With DFT-r2SCAN, we obtain for the (001) surface of BaIr2 (P4332) (6.7 Å film) a mean distance to the nearest neighbour of 2.617 Å, a distance between the film's outermost nuclei of 5.569 Å and a shortest distance between two atoms of 2.344 Å. With DFT-r2SCAN, we obtain for monoclinic Al$_{2}$GaInN$_{3}$P (Cm) a volume of 13.9 Å³/atom. With DFT-r2SCAN, we obtain for four-layer hexagonal barium ruthenium trioxide a lattice constant a of 5.736 Å, a lattice constant c of 9.475 Å, a density of 7.046 g/cm³, a mean distance to the nearest neighbour of 2.171 Å and a mean distance from Ba to its 12 nearest neighbours of 2.894 Å. Experimentally, it has a = 5.73, c = 9.5 Å (4H, ceramic). Calculations on the (0 0 1) surface of orthorhombic intermetallic CoPt$_{5}$Ni$_{6}$ (Immm) (slab thickness = 5.6 Å) with DFT-r2SCAN yield a net moment of 0.81 μB/atom. Calculations on the (10$\bar{1}$0) surface of β-strontium carbodiimide (slab thickness = 3.4 Å) with r2SCAN+SOC yield an electron affinity of 2.18 eV. Calculations on a Sb atom occupying a Ca lattice site in tetragonal CaRbH$_{2}$F (P4/mmm) (substitution level 1/6) with DFT (LDA) yield a theoretical widest gap near the Fermi level of 1.183 eV and a theoretical gap between filled and empty levels of 0.189 eV. Calculations on the (1 0 0) surface of tetragonal AcOBr (actinium oxybromide) (P4/nmm) (slab thickness = 6.4 Å) with r2SCAN+D3(BJ)-ATM yield a surface energy of 0.87 J/m2. With HSE06+D3(BJ), we obtain for As substituting for S (site 4 of 4) in VSn3S4Te4 (P3m1) (1 in 12) a density of states within about 0.4 eV of the Fermi level of 0.253 states/eV per atom, a spin polarisation near the Fermi level of 16.52 %, a net spin moment of the cell of 4.567 μB and a largest spin moment on one atom of 1.921 μB.